Computed values

Compound; Symmetry; Case; Theory; Electron affinity (EA) [eV]
In3Al2P2As3; No. 160; (11-20) face, 4.1 Å film; GGA-PBEsol; 3.72
ordered Zr0.5Ti0.5S2; No. 11; (010) face, 3.7 Å film; GGA-PBEsol; 4.98